Ba3Ir2O9 (P6_3/mmc, #194)
functional: r²SCAN
cell volume per atom: 15.3 Å³ per atom

InGa15N16 (I-43m, #217)
functional: HSE
cell volume per atom: 11.6 Å³ per atom

LuIn3O6 (R32, #155)
functional: r²SCAN
cell volume per atom: 13.0 Å³ per atom

CaY5Be4P8ON21 (Cm, #8)
functional: r²SCAN
cell volume per atom: 10.9 Å³ per atom

HgZnBeTe3 (Imm2, #44)
functional: r2SCAN+rVV10
cell volume per atom: 28.1 Å³ per atom

Nd5Pt3 (P6_3/mcm, #193)
functional: r²SCAN
cell volume per atom: 26.3 Å³ per atom

KNdCuWO6 (P21/m)
functional: HSE
cell volume per atom: 13.4 Å³ per atom

Zr5Ge4 (P2_1/c, #14)
functional: r²SCAN
cell volume per atom: 19.3 Å³ per atom